{"formula": "hexagonal Ru₄Pt", "sg": "P6₃/mmc", "case": "substitutional gold on the platinum site, 16.7% Au doping", "xc": "OFR2", "N(E) within ~0.4 eV of EF [states/eV per atom]": 0.948}
{"formula": "isoferroplatinum (FePt₃)", "case": "substitutional scandium on the platinum site, 8.33% Sc doping", "xc": "v2-sregTM", "remark": "not the ground state", "N(E) within ~0.4 eV of EF [states/eV per atom]": 0.782, "degree of spin polarisation around EF [%]": -39.16, "total spin moment per cell [μ_B]": 15.94, "largest single-site spin moment (m_max) [μ_B]": 3.200}
{"formula": "hexagonal LaScCu₄", "sg": "P6/mmm", "case": "neutral interstitial hydrogen atom, simulation box of 24 atoms", "xc": "r²SCAN+SOC", "N(E) within ~0.4 eV of EF [states/eV per atom]": 0.652}
{"formula": "tetragonal Ga₂Al", "sg": "P4/mmm", "case": "substitutional germanium on the gallium site, 1/36 substitution", "xc": "r2SCAN", "N(E) within ~0.4 eV of EF [states/eV per atom]": 0.355}
{"formula": "tetragonal Zr₂AgAl₂", "sg": "P4/mbm", "case": "neutral antisite silver on the aluminum sublattice, simulation box of 40 atoms", "xc": "PBEsol", "N(E) within ~0.4 eV of EF [states/eV per atom]": 0.527}
{"formula": "SrCuO2", "sg": "Cmcm", "case": "Rb substituting for Sr, 25% Rb", "xc": "PBEsol", "N(E) within ~0.4 eV of EF [states/eV per atom]": 0.205}
{"formula": "orthorhombic Ca₂IrO₄", "sg": "Cmmm", "case": "neutral oxygen vacancy (4-fold site), simulation box of 28 atoms", "xc": "vdW-DF2", "N(E) within ~0.4 eV of EF [states/eV per atom]": 0.487}
{"formula": "MgIr2Sn2", "sg": "P2/c", "case": "Sb substituting for Sn (4-fold site), 1 in 12", "xc": "rev-vdW-DF2", "N(E) within ~0.4 eV of EF [states/eV per atom]": 0.416}
{"formula": "orthorhombic PdHgRh₂O₆", "sg": "Cmmm", "xc": "LDA", "N(E) within ~0.4 eV of EF [states/eV per atom]": 0.652}
{"formula": "L10 VIr", "case": "substitutional tin on the iridium site, 1/16 substitution", "xc": "HISS", "N(E) within ~0.4 eV of EF [states/eV per atom]": 0.444}
{"formula": "Zr4TiZn", "sg": "Cmmm", "case": "neutral Zr vacancy (site 1 of 2), 36-atom cell", "xc": "vdW-DF3-opt1", "N(E) within ~0.4 eV of EF [states/eV per atom]": 1.346}
{"formula": "Be12Fe", "sg": "I4/mmm", "case": "neutral Fe vacancy, 52-atom cell", "xc": "r2SCAN", "N(E) within ~0.4 eV of EF [states/eV per atom]": 0.169}
{"formula": "orthorhombic Sr₄Pt₂Cd₆Al₅Ga₃", "sg": "Fmm2", "xc": "vdW-DF", "N(E) within ~0.4 eV of EF [states/eV per atom]": 0.434}
{"formula": "HfTaNi6", "sg": "P-6m2", "xc": "HSE06", "N(E) within ~0.4 eV of EF [states/eV per atom]": 0.281}
{"formula": "orthorhombic Hf₄C₃O", "sg": "Cmmm", "case": "substitutional boron on the carbon site (site 1 of 2), 1/12 substitution", "xc": "v2-sregTM", "N(E) within ~0.4 eV of EF [states/eV per atom]": 0.225}
{"formula": "CaLaN4", "sg": "C2", "case": "neutral La vacancy, 24-atom cell", "xc": "HSE06", "N(E) within ~0.4 eV of EF [states/eV per atom]": 0.318}
{"formula": "B2 VRu", "case": "substitutional nickel on the vanadium site, 1/16 substitution", "xc": "optB86b-vdW", "N(E) within ~0.4 eV of EF [states/eV per atom]": 1.306}
{"formula": "CaLaAuCu", "sg": "F-43m", "xc": "r²SCAN+SOC", "N(E) within ~0.4 eV of EF [states/eV per atom]": 0.640}
{"formula": "W2N3", "sg": "Cm", "xc": "HSE12s", "remark": "doubtful: the average over energy may be far from the value at the Fermi level itself, and can even change the other way", "N(E) within ~0.4 eV of EF [states/eV per atom]": 0.045}
{"formula": "tetragonal Pd₅HgP", "sg": "P4/mmm", "case": "neutral mercury vacancy, simulation box of 28 atoms", "xc": "r²SCAN+SOC", "N(E) within ~0.4 eV of EF [states/eV per atom]": 0.480}
{"formula": "hexagonal Sc₂AlN", "sg": "P6₃/mmc", "xc": "PBEsol", "N(E) within ~0.4 eV of EF [states/eV per atom]": 0.587, "Voigt–Reuss–Hill shear modulus [GPa]": 78.80, "isotropic Young's modulus in the Voigt–Reuss–Hill (VRH) scheme [GPa]": 191.5, "elastic stiffness constant C11 [GPa]": 220.3, "elastic stiffness constant C12 [GPa]": 64.26, "elastic stiffness constant C13 [GPa]": 52.29}
{"formula": "monoclinic TaNb₄Se₂S₂", "sg": "C2/m", "case": "substitutional phosphorus on the sulfur site, 1/6 substitution", "xc": "r²SCAN+SOC", "N(E) within ~0.4 eV of EF [states/eV per atom]": 0.481}
{"formula": "tetragonal Zr₂AgSe₄", "sg": "I4₁/amd", "xc": "PBEsol", "N(E) within ~0.4 eV of EF [states/eV per atom]": 0.430}
{"formula": "breathing pyrochlore CuInCr₄S₈", "case": "substitutional tin on the chromium site, 1/8 substitution", "xc": "HSE06", "N(E) within ~0.4 eV of EF [states/eV per atom]": 0.053, "degree of spin polarisation around EF [%]": -15.56, "total spin moment per cell [μ_B]": 20, "largest single-site spin moment (m_max) [μ_B]": 2.992}